KCu2NbSe4 (Ama2) by r2SCAN and r2SCAN+rVV10 → maximum polar-mode LO frequency ωLO 339 cm-1
YScGe2O7 (C2) by DFT-r2SCAN → maximum polar-mode LO frequency ωLO 945 cm-1
Ce(SO4)2·4H2O (Fddd) by r2SCAN and r2SCAN+rVV10 → maximum polar-mode LO frequency ωLO 3473 cm-1
Ba2La2NiTe2O12 (R-3) by r2SCAN+U and HSE06 → maximum polar-mode LO frequency ωLO 729 cm-1